Crystal  Space group  Theory  Result  observed
AuBa2Ge4Zn3  #115  r2SCAN meta-GGA  formation energy -0.44 eV/atom  -
CaCuO2  #12  r2SCAN+U  largest magnetic moment from the spin density integrated over an atomic sphere 0.66 μB  CaCuO2 (P4/mmm): ordered moment 0.51 μB (for Cu)
ClIV  #12  r2SCAN+U+rVV10  E_hull 33 meV/atom; theoretical density 4.17 g cm⁻³; heat of formation with spin-orbit effects included -1.156 eV/atom  -
C3Cr2Yb2  #12  r2SCAN meta-GGA  resistivity–mean free path product along the worst axis 82.7 ×10⁻¹⁶ Ω m²  -